HSEsol run on c-indium(III) oxide, Sc atom occupying an In lattice site, lowest-energy structure taken separately for each charge (remark: not checked against measurements) finished: donor level (0/+) above E_v = 0.08 eV, pressure coefficient of the (+1/0) transition level relative to the valence band maximum = -11 meV/GPa, rate of change with pressure of E_C − E_T for the (+1/0) level = 46 meV/GPa
DFT-HSE06 run on GeSi3 (P-4m2), Ca on Si's site, an ordered alloy, on the 2g site with 2 Si + 2 Ge neighbours at a mean 2.38 Å (remark: may be too deep; this method missed its lab check) finished: acceptor ionization energy (-/0) = 0.40 eV, acceptor level (-/0) below E_c = 0.52 eV
rev-vdW-DF2 run on Se-site Cl in free-standing 1T-HfSe2 single layer (remark: a shallow level, mostly set by the cell's size; depends on the cell's size; such values missed their lab check) finished: donor level (0/+) above E_v = 0.38 eV, donor ionization energy (0/+) = 0.19 eV, (+1/0) charge transition level relative to the vacuum level = -5.31 eV
DFT-r2SCAN run on interstitial O in amorphous In-Ga-Zn oxide (In:Ga:Zn = 1:3:2), at a site where it rests at charge 0 as a peroxide ion, with O bonded to Ga at 1.87 Å, Zn at 2.05 Å, and O bonded to Zn at 2.07 Å, In at 2.14 Å (remark: a learned potential made the glass; not checked against measurements, and a related check on crystals missed; one site in one model) finished: transition level (2-/0) above E_v = 0.75 eV